{"compound": "Fe3O2F5", "space_group": "P-1", "system": "transition: Curie", "method": "r2SCAN+U fit to orders, mean field", "mean-field Curie temperature from energy mapping [K]": 746}
{"compound": "Ni5O8", "space_group": "C2/c", "method": "r2SCAN+U", "mass density [g/cm³]": 5.33, "ΔE vs. competing phases [meV/atom]": 92, "electronic DOS g(EF) [per eV per atom]": 0.20}
{"compound": "NiIBr", "space_group": "P63mc", "method": "r2SCAN+rVV10", "calculated energy band gap [eV]": 1.15}
{"compound": "MgLa2O4", "space_group": "I4/mmm", "method": "HSE06", "calculated direct band gap [eV]": 4.46}
{"compound": "Hf2LuNaO6", "space_group": "Pmc21", "method": "G0W0@r2SCAN (with r2SCAN's spin-orbit coupling added)", "calculated G0W0+SOC direct band gap [eV]": 7.23, "calculated energy difference between the lowest direct and fundamental quasiparticle gaps (G₀W₀ including spin–orbit coupling) [eV]": 0.11}
{"compound": "Mn3Ba2Sb2O2", "space_group": "I4/mmm", "system": "double counting: following, kelvin: 600", "method": "PBEsol+DMFT at 600 K, paramagnetic", "paramagnetic DFT+DMFT gap [eV]": 1.2, "largest dynamically screened local magnetic moment along a single axis in the paramagnetic phase (DMFT) [μ_B]": 4.8, "maximum DMFT instantaneous local moment √⟨m_z²⟩ [μ_B]": 4.83}
{"compound": "Mg3LaN3", "space_group": "P63/m", "method": "HSE06", "calculated direct band gap [eV]": 2.08}
{"compound": "Sr2MnTcO6", "space_group": "I4/mmm", "method": "r2SCAN+U", "magnetic moment per atom [μB per atom]": 0.20}